Calculated properties

## ZnCd5S3Se3 (#156)
PET-OMat-S (machine-learned potential) results
lowest optical phonon at the zone centre (negative if imaginary): 23.61 cm⁻¹